Calculated properties

## TiW6Fe [R-3m]
DFT-r2SCAN results
volumetric mass density: 16.27 g cm⁻³
E$_{hull}$ (compound itself excluded from the hull): 108 meV atom⁻¹
E$_{coh}$ per atom: 7.12 eV/atom
total DOS at the Fermi energy: 0.46 per eV per atom